Simulation summary

When TiO₂ in the rutile structure with Te occupying 1 of the Ti sites in 16 formula units (stress-free, space group Cm, the ideal rutile cell's axes a ≤ b, single domain at 0 K and fixed strain) is calculated with PBEsol (remark: the same calculation in r2SCAN+rVV10 missed its lab check; functionals disagree on how polar it is; the cell is polar, so this may be a frozen ferroelectric's response; undoped rutile TiO2 comes out much too soft), the directionally averaged static relative permittivity εr is 530, the εa(0) is 530, the εb(0) is 530 and the static relative permittivity along the c axis is 530. We ran HSE06 on a gallium-for-hafnium substitution (Ga_Hf) in ordered Hf₀.₅Zr₀.₅O₂ (space group Pc) (ordered alloy, lowest-energy configuration for each charge state) (remark: not checked against measurements) and found that its relaxation volume for q = -1, EF at the VBM is -0.2 Å3, its relaxation volume at charge -1, Fermi level at the bottom of the conduction band is -1.9 Å3, its linear strain dependence of the formation energy under in-plane biaxial tension on (001), defect charge -1, Fermi level pinned at the valence band edge is 5 meV/% and its rate of change of formation energy with axial tensile strain, stress applied along [100] only, charge -1, electron chemical potential at the valence band maximum is -4 meV/%. When a neutral Si atom on In's site in InP(001) 2×2 surface under H coverage (1 H atom per dimer, A_cell = 1.39 nm²) is calculated with HSE06-D3(BJ)//r2SCAN+rVV10 (remark: r2SCAN+rVV10 missed its lab check; its electronic state is in doubt), the segregation energy from the tenth atomic layer to the eighth atomic layer (negative if favourable) is -0.12 eV. We ran r2SCAN on Ge (Fd-3m) doped with 1.85 at.% substitutional Sb (8.1×10²⁰ cm⁻³) (periodic neutral impurities, r2SCAN lattice of the undoped host, spin-orbit coupling neglected, conduction band minimum taken at the L point) (remark: the same calculation in HSE06 missed its lab check; the sampled k-points may miss some valleys) and found that its Fermi level with the valence band maximum set to zero is 0.871 eV, its blue shift of the absorption edge is 0.512 eV, its electron optical effective mass is 0.176 mₑ and its bare plasma frequency ωp is 2.52 eV. We ran HSE06 on a Si dangling bond (backed by three Si) with added F near the interface of nitrided SiO2 on Si(001) (d_int = 1.4 Å (in Si, from interface #1)) (remark: one site in one model; the site was built around H, so may be tight; a lower structure may be missing; not checked against measurements) and found that its passivation energy relative to F₂ molecules (negative if exothermic) with the Fermi level at Si midgap is -4.82 eV and its defect passivation energy with HF as the reactant and 1/2 H₂ as the byproduct (Fermi energy at the center of the silicon bandgap, negative if exothermic) is -1.92 eV. We ran transition-state theory on ωB97M-V//r2SCAN+rVV10 on the reaction Mo(CO)6 → Mo(CO)5* + CO at a full inhibitor layer of benzenethiol (bound by PhSH + NH2* → C6H5S* + NH3; 3.4 per nm²), less one molecule per cell, on amorphous Si₃N₄ film surface with NH₂ and NH site densities of 4.3 and 4.3 nm⁻², respectively (10 Pa gas pressure, 1.16 nm² cell) (remark: not checked against measurements; an unconfirmed saddle; its edge-sharing tetrahedra may be unusually reactive; one patch of a glass that a learned potential made; the slab has a lower form; with estimated vibrations) and found that its Ea(from adsorbed state, 250 °C) in the Arrhenius rate law is 1.45 eV, its log10 k_fwd (k_fwd in s⁻¹, adsorbed reactant) at 250 °C is -2.1, its log10 of the rate constant of the reverse reaction in s⁻¹ at 250 °C is 2.8 and its log10 of the reaction probability per surface collision at 250 °C is -14.6. We ran r2SCAN+rVV10//rev-vdW-DF2 on the reaction Mo((CH3)3CN)2(N(CH3)2)2(g) + 6 (CH3)3CNH2(g) → Mo(s) + 12 CH3CH2CH3(g) + 5 N2(g) (remark: this method missed its lab check, putting depositions too far uphill) and found that its ΔE_rxn (electronic) is -1.53 eV, its reaction free energy at 200 °C with each gas at 1 bar is -9.67 eV, its reaction free energy at 300 °C with each gas at 1 bar is -11.20 eV and its reaction free energy at 400 °C with each gas at 1 bar is -12.71 eV. We ran PBEsol + a wind-force scattering model on the vacancy-mediated Si self-diffusion jump in lanthanum disilicide (space group I4₁/amd) (d = 2.44 Å, Δ(x, y, z) = (-0.5, 0, 0.08) in fractional coordinates) (remark: the same calculation in r2SCAN missed its lab check; its sign is often wrong in transition metals) and found that its K (= Z*w·ρ, j ∥ jump direction, negative along the electron flow) is -185 μΩ·cm.